First-principles data

Formula & Case & Theory & Remark & Shortest bond length between an O atom of the adsorbate and an Ti atom of the surface [angstrom] \\
\hline
methanol molecule adsorbed on the clean (100) surface of TiN & 0.86 intact molecules per nm² & vdW-DF2 & the program warned about an electronic state & 2.32 \\
adsorbed O2 on bare Ti(0001) & coverage 0.84 per nm², reacted: split into 2 × O (on Ti), 1 O-O bond opened & rev-vdW-DF2 & the program warned about an electronic state & 1.92 \\